Q: What does r2SCAN+rVV10 give for K<sub>3</sub>ScP<sub>2</sub>O<sub>8</sub> (P-3, trigonal)?
A: The shear modulus is 38 GPa and the Young's modulus is 95 GPa.

Q: What does DFT-r2SCAN give for AlRhLi<sub>2</sub> (F-43m, cubic)?
A: The shear modulus is 39 GPa and the Young's modulus is 102 GPa.

Task: estimate the DFT-PBE result for HgNiMn2O6 (R-3).
Answer: shear modulus 27 GPa and Young's modulus 77 GPa

Task: estimate the DFT-r2SCAN result for Au<sub>2</sub>Y (I4/mmm, tetragonal).
Answer: shear modulus 39 GPa and Young's modulus 105 GPa

Q: What does DFT-PBE give for SnTi<sub>3</sub> (Pm-3n, cubic)?
A: The shear modulus is 33 GPa and the Young's modulus is 91 GPa.

Task: estimate the DFT-r2SCAN result for Na4NpO5 (I4/m).
Answer: shear modulus 39.8 GPa and Young's modulus 97 GPa

Task: estimate the DFT-r2SCAN result for Pd2Sb (Pnma).
Answer: shear modulus 23 GPa and Young's modulus 66 GPa

Task: estimate the DFT-PBE result for layered perovskite strontium orthotitanate.
Answer: shear modulus 74.5 GPa and Young's modulus 187 GPa

Q: What does DFT-r2SCAN give for Hf<sub>2</sub>CO (R-3m, rhombohedral)?
A: The shear modulus is 123.8 GPa and the Young's modulus is 313 GPa.

Q: What does DFT-r2SCAN give for ZrLi<sub>2</sub>SiO<sub>5</sub> (P-1, triclinic)?
A: The shear modulus is 60.9 GPa and the Young's modulus is 144 GPa.

Q: What does r2SCAN+U give for Co<sub>2</sub>O<sub>5</sub>P (P-1, triclinic)?
A: The shear modulus is 65 GPa and the Young's modulus is 166 GPa.

Task: estimate the DFT-r2SCAN result for NbS (niobium monosulfide) (Pnma, orthorhombic) (non-spin-polarized).
Answer: shear modulus 79 GPa and Young's modulus 197 GPa

Task: estimate the DFT-r2SCAN result for Ir<sub>2</sub>BaB<sub>2</sub> (I4/mmm, tetragonal).
Answer: shear modulus 67 GPa and Young's modulus 167 GPa

Q: What does DFT-r2SCAN give for Au<sub>2</sub>USi<sub>2</sub> (I4/mmm, tetragonal)?
A: The shear modulus is 49.8 GPa and the Young's modulus is 132 GPa.

Q: What does DFT-PBE give for MoAlF<sub>6</sub> (Fm-3m, cubic)?
A: The shear modulus is 44 GPa and the Young's modulus is 115 GPa.

Task: estimate the r2SCAN+rVV10 result for BaY2F8 (C2/m).
Answer: shear modulus 39 GPa and Young's modulus 104 GPa